DFT results

Compound; Symmetry; System; Theory; Remark; E(pair) − E(isolated defects) [eV]
Zn2Si33C35; P1; pair arrangement: intermediate; PET-OMat-S (machine-learned potential); -; 0.197
Y2Sc2CdIn11; Cm; close pair; r2SCAN meta-GGA; doubtful: the reference from which the result counts may be unsound; -0.098
Ca2Rh2In7Sn; P1; two dopants in close proximity; HSE06 hybrid DFT; doubtful: it includes the strain energy of another functional's geometry; 0.273
Mg8O2AsS5; Cm; far pair; AM05; doubtful: it includes the strain energy of another functional's geometry; 0.057
Ga8PGeAs5Sb; P1; pair arrangement: intermediate; PET-OMAD-S (machine-learned potential); -; 0.132
Na3Sr3La3O2F16; P1; two solute atoms far from each other; r2SCAN meta-GGA; doubtful: the reference from which the result counts may be unsound; -0.035
Rh4ScSn7; Imma; pair arrangement: intermediate; SevenNet-0 (machine-learned potential); -; 0.164
Pb4Cd2Sn2AsTe7; P1; close pair; TM; doubtful: it includes the strain energy of another functional's geometry; 0.084
Ti8FeCo7; Fd-3m; two solute atoms far from each other; SevenNet-0 (machine-learned potential); -; 0.139
YZr5Ti6Ir6; P-1; two dopants in close proximity; r2SCAN+D3(BJ); doubtful: it includes the strain energy of another functional's geometry; -0.080
Fe7PdB4; Immm; two dopants in close proximity; SevenNet-0 (machine-learned potential); -; -0.439
Nb2Sb12Te21; P1; two dopants in close proximity; HSE06 hybrid DFT; doubtful: it includes the strain energy of another functional's geometry; 0.118
Cs6Li9S2Br13; Cm; close pair; MS0; doubtful: it includes the strain energy of another functional's geometry; -1.766
BaRh4SO7; Cm; two dopants in close proximity; PET-OMat-S (machine-learned potential); doubtful: the cells may differ in a second way, such as a distortion that only some of them made, so their differences needn't come from the stated change; -0.145
In6SnP4As2Sb; C2; close pair; DFT (PBEsol); doubtful: the reference from which the result counts may be unsound; -0.029
LuGaB2O5N; P1; pair arrangement: intermediate; MACE-MPA-0 (machine-learned potential); -; 0.363
Pd8Al7Ir; P1; close pair; r2SCAN meta-GGA; -; -0.845
K9Ba9Sb8Te; R3m; two solute atoms far from each other; r2SCAN+rVV10; -; 0.137
Ta9As2Te16; P1; middle pair; rev-vdW-DF2; doubtful: it includes the strain energy of another functional's geometry; 0.232
Mg4Sc4Sn4PN11; P1; pair arrangement: intermediate; DFT (PBEsol); doubtful: the reference from which the result counts may be unsound; -0.223
Ta4SbS7; P-3m1; two solute atoms far from each other; DFT-LDA; doubtful: it includes the strain energy of another functional's geometry; 0.233
Mn8Al7As; Fd-3m; two solute atoms far from each other; PET-OMat-S (machine-learned potential); -; 0.042
Ga13Si2Al5B5As25; P1; two solute atoms far from each other; HSE06 hybrid DFT; doubtful: it includes the strain energy of another functional's geometry; 0.206
Sc6Al2PO11; P1; two solute atoms far from each other; MACE-MPA-0 (machine-learned potential); -; 0.374
Nb5CuO6; Cm; two dopants in close proximity; PET-MAD-S 1.6 (machine-learned potential); -; 0.488
Ni7AgB4; Immm; two dopants in close proximity; HSE06 hybrid DFT; doubtful: it includes the strain energy of another functional's geometry; -0.092
Nb8FeS9; R3m; two dopants in close proximity; PET-OMat-S (machine-learned potential); -; 0.185
La4Ni3CO7; C2; pair arrangement: intermediate; HSE06 hybrid DFT; doubtful: it includes the strain energy of another functional's geometry; -0.063
Mg2Zn5FeSe4Te4; Cm; two dopants in close proximity; HSE06 hybrid DFT; doubtful: it includes the strain energy of another functional's geometry; -0.133
Cs6Pt3CP5; P1; two solute atoms far from each other; WC; doubtful: it includes the strain energy of another functional's geometry; -0.162
Zn15CdS10Te6; P3m1; two solute atoms far from each other; r2SCANh; doubtful: it includes the strain energy of another functional's geometry; -0.046
Ga3B15P16O2; Cm; pair arrangement: intermediate; DFT-LDA; doubtful: it includes the strain energy of another functional's geometry; -4.712